rev-vdW-DF2//r2SCAN+rVV10 predicts that the reaction Cl(g) → Cl(surface) on initially bare Pd(111), after adsorbing 7.6 Cl per nm² (0.79 nm² cell) (remark: r2SCAN+rVV10 missed its lab check; its electronic state is in doubt; r2SCAN+rVV10's magnetism here may be an artefact) has a mean ΔE_rxn from zero up to this coverage of -2.88 eV.